DFT results

r2SCAN on HSE06 geometries gives a Sc–Ti defect pair (Sc_Hf–Ti_Hf) in hafnium zirconate (HfZrO4) (space group Pc, monoclinic) (polar orthorhombic phase, Hf and Zr in alternate (001) planes, charge 0, spin 1/2, about C1 symmetry, nucleus: Zr with 7 O at 2.03 to 2.26 Å, 3.16 Å from the atom with the most spin) (remark: hardly checked against measurements for such a metal; a lower, rearranged state exists; the isotropic part is numerically unsure by about 3 MHz; the isotropic part lacks core polarization; in a test radical the isotropic part was over 25% off the all-electron value) an isotropic component of the ⁹¹Zr hyperfine tensor of 1.07 MHz. PBEsol on HSE06 geometries predicts that a Mg–vacancy defect pair (Mg_Zr–Vac_O) in baddeleyite (zirconium(IV) oxide) (charge +1, spin 1/2, on the O site with 3 Zr at a mean 2.09 Å, about C1 symmetry, nucleus: Zr with 7 O at 2.03 to 2.27 Å, 2.21 Å from the atom with the most spin) (remark: this charge is never the stable one; the isotropic part is numerically unsure by about 3 MHz; the isotropic part lacks core polarization) has an isotropic component of the ⁹¹Zr hyperfine tensor of 6.92 MHz.